vdW-DF2 run on clean Si-Co-Si trilayer-terminated CoSi2(111) with adsorbed HfCl4, coverage 0.91 per nm², reacted: split into HfCl3 (on Co and Si) and Cl (on Co and Si), 1 Hf-Cl bond opened (remark: not checked against measurements; other products may be lower) finished: reactive adsorption energy from the gas (negative if exothermic) = -0.49 eV
rev-vdW-DF2//r2SCAN+rVV10 run on HCOOH on hydroxylated wurtzite ZnO (10-10) with 3.0 on-top OH, 3.0 bridging OH and 3.0 co-adsorbed H2O molecules per nm², coverage 0.75 per nm², reacted: split into CHO2 (on Zn) and H (on O), 1 O-H bond opened (remark: not checked against measurements; other products may be lower) finished: reactive adsorption energy from the gas (negative if exothermic) = -0.89 eV
r2SCAN+rVV10 run on F2 adsorbed on Si(100)-(2×1), with one NH2 and one H on each dimer, and every NH2 on the same side of the row, coverage 0.85 per nm², reacted: split into 2 × F (on Si), 1 F-F bond opened (remark: not checked against measurements) finished: reactive adsorption energy from the gas (negative if exothermic) = -8.27 eV
rev-vdW-DF2 run on HBr(ads) on clean Ir(111), coverage 0.98 per nm², reacted: split into Br (on Ir) and H (on Ir), 1 Br-H bond opened (remark: the same calculation in r2SCAN+rVV10 missed its lab check; other products may be lower) finished: reactive adsorption energy from the gas (negative if exothermic) = -1.77 eV
r2SCAN+rVV10 run on Si2Cl6-adsorbed hydroxylated m-HfO2 (-111) surface, 2.3 bridging and 2.3 terminal OH groups/nm², coverage 0.76 per nm², reacted: split into Si2Cl5 (on Hf and O) and Cl (on Hf), 1 Si-Cl bond opened (remark: not checked against measurements; other products may be lower) finished: reactive adsorption energy from the gas (negative if exothermic) = -2.89 eV
r2SCAN+rVV10 run on Br2 on bare C54-phase TiSi2(001), coverage 0.64 per nm², reacted: split into 2 × Br (on Ti), 1 Br-Br bond opened (remark: not checked against measurements; the thin slab distorts; the surface is metastable, as it has a lower form) finished: reactive adsorption energy from the gas (negative if exothermic) = -5.36 eV
r2SCAN+rVV10 run on InMe3 adsorbed on bare θ-TaN(0001), ending in Ta, coverage 1.12 per nm², reacted: split into InCH3 (on Ta), CH2 (on Ta), H (on Ta) and CH3 (on Ta), 2 In-C and 1 C-H bonds opened (remark: this method missed its lab check; the surface is metastable, as it has a lower form; other products may be lower) finished: reactive adsorption energy from the gas (negative if exothermic) = -7.73 eV
rev-vdW-DF2//r2SCAN+rVV10 run on Al(CH3)2Cl/GaN(10-10) (clean surface), coverage 1.01 per nm², reacted: split into AlCH3Cl (on Ga and N) and CH3 (on Ga), 1 Al-C bond opened (remark: not checked against measurements; counts from the monomer, though the vapour can be largely dimers; other products may be lower) finished: reactive adsorption energy from the gas (negative if exothermic) = -3.28 eV
RPBE-D3//r2SCAN+rVV10 run on CO on α-cristobalite SiO2 (101) with 4.9 CH3 groups bonded to Si per square nanometre, coverage 0.61 per nm², reacted: C2H3O (with CH3 from the surface, on Si) (remark: not checked against measurements; other products may be lower) finished: reactive adsorption energy from the gas (negative if exothermic) = -0.03 eV
vdW-DF2 run on SiCl4(ads) on clean Ti(0001), coverage 0.84 per nm², reacted: split into Si (on Ti) and 4 × Cl (on Ti), 4 Si-Cl bonds opened (remark: the same calculation in r2SCAN+rVV10 missed its lab check; other products may be lower) finished: reactive adsorption energy from the gas (negative if exothermic) = -8.41 eV
HSE06-D3//r2SCAN+rVV10 run on Ta(NtBu)(NEt2)3 adsorbed on β-Si3N4(0001) with 6.0 OH and 6.0 NH per nm², coverage 0.67 per nm², reacted: TaC16H40N4 (with H from the surface, unbound) (remark: not checked against measurements; the surface is metastable, as it has a lower form; other products may be lower) finished: reactive adsorption energy from the gas (negative if exothermic) = -1.47 eV
r2SCAN+rVV10 run on GaMe3 adsorbed on fluorinated bixbyite In2O3(111), with 3.4 bridging F per nm², coverage 0.56 per nm², reacted: split into GaC2H6 (on O) and CH3 (on O), 1 Ga-C bond opened (remark: not checked against measurements; electrons probably enter the slab's conduction band, so it's sensitive to the cell and method; other products may be lower) finished: reactive adsorption energy from the gas (negative if exothermic) = -1.44 eV
ωB97M-V//r2SCAN+rVV10 run on Zr(NMe2)4 adsorbed on amorphous InGaZnO4 with 6.9 OH per nm², coverage 0.86 per nm², reacted: ZrC8H25N4 (with H from the surface, on Ga and O) (remark: not checked against measurements; one small patch, and a learned potential made the glass; the surface is metastable, as it has a lower form; other products may be lower) finished: reactive adsorption energy from the gas (negative if exothermic) = -3.99 eV
vdW-DF2 run on NH on H-precovered Ru(0001) at one monolayer, H in fcc hollows, coverage 0.99 per nm², reacted: NH2 (with H from the surface, on Ru) (remark: not checked against measurements; other products may be lower) finished: reactive adsorption energy from the gas (negative if exothermic) = -3.98 eV
vdW-DF2 run on SiMe2(NMe2)2 adsorbed on TiN(111), with a full layer of O in the places of the next N, and H on one O in three, coverage 1.08 per nm², reacted: SiC6H19N2 (with H from the surface, unbound) (remark: not checked against measurements; an idealized termination; other products may be lower) finished: reactive adsorption energy from the gas (negative if exothermic) = -1.13 eV
r2SCAN+rVV10 run on GeH4(ads) on clean Cu(111), coverage 1.14 per nm², reacted: split into GeH3 (on Cu) and H (on Cu), 1 Ge-H bond opened (remark: this method missed its lab check; other products may be lower) finished: reactive adsorption energy from the gas (negative if exothermic) = -1.17 eV